HSE06 hybrid DFT run on Pb2SnS3 (Immm), started as Immm finished: theoretical VBM–CBM gap = 0.4 eV
DFT (PBEsol) run on Zr4FePdP2 (Pm) finished: theoretical VBM–CBM gap = 0.0 eV
HSE06 hybrid DFT run on tetragonal AlCaIrTi (P-42m) finished: theoretical VBM–CBM gap = 0.5 eV
DFT (PBEsol) run on Na2Sb2SeS3 (R-3m) (remark: doubtful: the cell's symmetry or starting geometry may have kept it from a lower structure) finished: theoretical VBM–CBM gap = 0.8 eV
HSE06 hybrid DFT run on rhombohedral Ag3NbSeTe3 (R3m) finished: theoretical VBM–CBM gap = 1.7 eV
HISS run on monoclinic PtTa5 (C2/m) finished: theoretical VBM–CBM gap = 0.0 eV
DFT-LDA run on Ta2Ir (I4/mmm) finished: theoretical VBM–CBM gap = 0.0 eV
HSE06 hybrid DFT run on Y4Zn4AlPb (P4/m), -0.8% biaxial strain in the (100) plane finished: theoretical VBM–CBM gap = 0.0 eV
r2SCAN meta-GGA run on orthorhombic BiO4Sc (Cmmm), biaxially strained by +0.5% in the (010) plane finished: theoretical VBM–CBM gap = 0.6 eV
r2SCAN meta-GGA run on SrCaO2 (P-3m1), P-3m1 order with 25% unlike pairs finished: theoretical VBM–CBM gap = 3.6 eV
HSEsol run on AgCuHgSnSe4 (C2) finished: theoretical VBM–CBM gap = 0.2 eV
DD-r2SCANH run on C6H14O5 (C2), at 3 GPa finished: theoretical VBM–CBM gap = 9.9 eV